DFT results

Calculations on wz-AlN with O impurities on 12.5% of anion lattice sites, compensated by vacancies on 4.17% of cation lattice sites (stress-free, Al46N42O6 cell, uniform polarization reversal through the layered hexagonal structure) with r2SCAN+rVV10 (remark: not checked against measurements) yield a switching barrier of 192.0 meV per formula unit and an energy of the reversed state relative to the start, with the dopants left in place of 0.0 meV per formula unit.
With GGA-PBEsol, we obtain for polar orthorhombic (Pca21) ZrO2 with Y on 6.25% of the cation sites and Ta on 6.25% of the cation sites ((001) film at -2% biaxial strain, one quasi-random Zr28Y2Ta2O64 cell, uniform polarization reversal through the tetragonal structure) (remark: not checked against measurements) a switching barrier of 36.3 meV per formula unit, an energy of the reversed state relative to the start, with the dopants left in place of -3.6 meV per formula unit and a spontaneous polarization (half the charge switched along c) of 59.9 μC/cm².
With r2SCAN+rVV10, we obtain for polar orthorhombic (Pca21) ZrO2 with Ce on 12.5% of the cation sites, with the dopants filling adjacent cation planes in turn, normal to the polar phase's c axis (stress-free, Zr28Ce4O64 cell, uniform polarization reversal with the polar and spacer layers swapping roles) (remark: not checked against measurements) a switching barrier of 16.9 meV per formula unit, an energy of the reversed state relative to the start, with the dopants left in place of 0.0 meV per formula unit and a spontaneous polarization (half the charge switched along c) of 46.9 μC/cm².
With r²SCAN, we obtain for the polar Pca2₁ phase of Hf0.5Zr0.5O2 with 3.12 cat.% Ca and compensating vacancies on 1.56% of O sites (stress-free, one quasi-random Zr16Hf15CaO63 cell, uniform polarization reversal with oxygen crossing the cation planes, through Pbcm) (remark: not checked against measurements) a switching barrier of 161.6 meV per formula unit, an energy of the reversed state relative to the start, with the dopants left in place of 0.8 meV per formula unit and a spontaneous polarization (half the charge switched along c) of 67.1 μC/cm².
Calculations on polar orthorhombic (Pca21) ZrO2 with Be on 3.12% of the cation sites and compensating vacancies on 1.56% of the O sites (stress-free, one quasi-random Zr31BeO63 cell, uniform polarization reversal with the polar and spacer layers swapping roles) with DFT-LDA (remark: not checked against measurements) yield a switching barrier of 19.2 meV per formula unit, an energy of the reversed state relative to the start, with the dopants left in place of -6.7 meV per formula unit and a spontaneous polarization (half the charge switched along c) of 48.8 μC/cm².
With DFT-LDA, we obtain for the polar Pca2₁ phase of Hf0.5Zr0.5O2 with 6.25 cat.% Gd and compensating vacancies on 1.56% of O sites ((001) film at 0% biaxial strain, one quasi-random Hf15Zr15Gd2O63 cell, uniform polarization reversal with oxygen crossing the cation planes, through Pbcm) (remark: not checked against measurements) a switching barrier of 145.3 meV per formula unit, an energy of the reversed state relative to the start, with the dopants left in place of 3.3 meV per formula unit and a spontaneous polarization (half the charge switched along c) of 66.3 μC/cm².
With DFT-LDA, we obtain for the polar Pca2₁ phase of Hf0.5Zr0.5O2 with 12.5 cat.% Sb and compensating vacancies on 3.12% of O sites (stress-free, one quasi-random Hf14Zr14Sb4O62 cell, lowest unconstrained path found for polarization reversal in 32 formula units) (remark: not checked against measurements) a switching barrier of 27.6 meV per formula unit.
Calculations on HfO2 in the polar orthorhombic Pca2_1 phase ((111) film at 0% biaxial strain, uniform polarization reversal with the polar and spacer layers swapping roles) with DFT-LDA (remark: not checked against measurements; another path to the same state is lower) yield a switching barrier of 116.8 meV per formula unit.
With DFT-LDA, we obtain for wurtzite-structure AlN with 16.7% of its cation sites occupied by In ((0001) film at +1% biaxial strain, one quasi-random Al40In8N48 cell, lowest unconstrained path found for polarization reversal in 48 formula units) (remark: not checked against measurements) a switching barrier of 93.3 meV per formula unit.
Calculations on ZrO2 in the polar orthorhombic Pca2_1 phase (stress-free, uniform polarization reversal through the tetragonal structure) with RPA@r2SCAN on r2SCAN+rVV10 geometries (remark: not checked against measurements) yield a switching barrier of 45.6 meV per formula unit.
Calculations on wurtzite AlN with Er on 4.17% of the cation sites (stress-free, one quasi-random Al46Er2N48 cell, lowest unconstrained path found for polarization reversal in 48 formula units) with HSE06 on r2SCAN+rVV10 geometries (remark: not checked against measurements) yield a switching barrier of 81.3 meV per formula unit.
With DFT-LDA, we obtain for wurtzite-structure GaN with 8.33% of its cation sites occupied by Gd ((0001) film at -2% biaxial strain, one quasi-random Ga44Gd4N48 cell, uniform polarization reversal through the layered hexagonal structure) (remark: not checked against measurements) a switching barrier of 593.8 meV per formula unit and an energy of the reversed state relative to the start, with the dopants left in place of 0.4 meV per formula unit.
With r2SCAN+rVV10, we obtain for Pca2₁ HfO2 with 18.8% Ce on the cation sites (stress-free, one quasi-random Hf26Ce6O64 cell, uniform polarization reversal through the tetragonal structure) (remark: not checked against measurements) a switching barrier of 40.7 meV per formula unit, an energy of the reversed state relative to the start, with the dopants left in place of 1.1 meV per formula unit and a spontaneous polarization (half the charge switched along c) of 45.6 μC/cm².
With HSE06 on r2SCAN+rVV10 geometries, we obtain for polar orthorhombic (Pca21) Hf0.5Zr0.5O2 with Y on 6.25% of the cation sites and compensating vacancies on 1.56% of the O sites ((111) film at -1% biaxial strain, one quasi-random Hf15Zr15Y2O63 cell, uniform polarization reversal with the polar and spacer layers swapping roles) (remark: not checked against measurements) a switching barrier of 45.7 meV per formula unit.
With r²SCAN, we obtain for Pca2₁ HfO2 with 6.25% Ti on the cation sites ((111) film at +1% biaxial strain, one quasi-random Hf30Ti2O64 cell, uniform polarization reversal with oxygen crossing the cation planes, through Pbcm) (remark: not checked against measurements) a switching barrier of 178.7 meV per formula unit, an energy of the reversed state relative to the start, with the dopants left in place of 2.4 meV per formula unit and a spontaneous polarization (half the charge switched along c) of 73.1 μC/cm².
With GGA-PBEsol, we obtain for Pca21-phase ZrO2 with silicon on 6.25% of its cation sites and charge-uncompensated vacancies on 3.12% of its O sites (stress-free, one quasi-random Zr30Si2O62 cell, uniform polarization reversal with oxygen crossing the cation planes, through Pbcm) (remark: not checked against measurements) a switching barrier of 177.1 meV per formula unit, an energy of the reversed state relative to the start, with the dopants left in place of 39.5 meV per formula unit and a spontaneous polarization (half the charge switched along c) of 74.4 μC/cm².
With r²SCAN, we obtain for wurtzite AlN with Si on 18.8% of the cation sites and compensating vacancies on 6.25% of the cation sites (stress-free, one quasi-random Al36Si9N48 cell, uniform polarization reversal through the layered hexagonal structure) (remark: not checked against measurements) a switching barrier of 241.6 meV per formula unit, an energy of the reversed state relative to the start, with the dopants left in place of 12.7 meV per formula unit and a spontaneous polarization (half the charge switched along c) of 138.7 μC/cm².
Calculations on wurtzite-structure AlN with 8.33% of its cation sites occupied by La ((0001) film at 0% biaxial strain, one quasi-random Al44La4N48 cell, lowest unconstrained path found for polarization reversal in 48 formula units) with r²SCAN (remark: not checked against measurements) yield a switching barrier of 53.1 meV per formula unit.
Calculations on polar orthorhombic (Pca21) Hf0.5Zr0.5O2 with Ta on 3.12% of the cation sites and N on 1.56% of the anion sites (stress-free, one quasi-random Zr16Hf15TaO63N cell, uniform polarization reversal through the tetragonal structure) with r2SCAN+rVV10 (remark: not checked against measurements) yield a switching barrier of 60.3 meV per formula unit, an energy of the reversed state relative to the start, with the dopants left in place of -0.2 meV per formula unit and a spontaneous polarization (half the charge switched along c) of 53.5 μC/cm².
Calculations on wurtzite-structure GaN with 16.7% of its cation sites occupied by Sc ((0001) film at 0% biaxial strain, one quasi-random Ga40Sc8N48 cell, uniform polarization reversal through the layered hexagonal structure) with r²SCAN (remark: not checked against measurements) yield a switching barrier of 445.9 meV per formula unit and an energy of the reversed state relative to the start, with the dopants left in place of 0.3 meV per formula unit.
With r2SCAN+rVV10, we obtain for wurtzite-structure Al0.83Sc0.17N with 12.5% of its cation sites occupied by Y (stress-free, one quasi-random Al34Sc8Y6N48 cell, uniform polarization reversal through the layered hexagonal structure) (remark: not checked against measurements) a switching barrier of 143.2 meV per formula unit and an energy of the reversed state relative to the start, with the dopants left in place of -0.5 meV per formula unit.
With HSE06 on r2SCAN+rVV10 geometries, we obtain for Pca2₁ Hf0.5Zr0.5O2 with 6.25% Ce on the cation sites ((001) film at -1% biaxial strain, one quasi-random Hf15Zr15Ce2O64 cell, uniform polarization reversal with oxygen crossing the cation planes, through Pbcm) (remark: not checked against measurements) a switching barrier of 171.5 meV per formula unit.
Calculations on wurtzite AlN co-doped with Zn (8.33% of cation sites) and Ti (8.33% of cation sites) (stress-free, one quasi-random Al40Zn4Ti4N48 cell, lowest unconstrained path found for polarization reversal in 48 formula units) with DFT-LDA (remark: not checked against measurements) yield a switching barrier of 81.6 meV per formula unit.
Calculations on wurtzite GaN with Y on 16.7% of the cation sites ((0001) film at -1% biaxial strain, one quasi-random Ga40Y8N48 cell, lowest unconstrained path found for polarization reversal in 48 formula units) with r2SCAN+rVV10 (remark: not checked against measurements) yield a switching barrier of 97.1 meV per formula unit.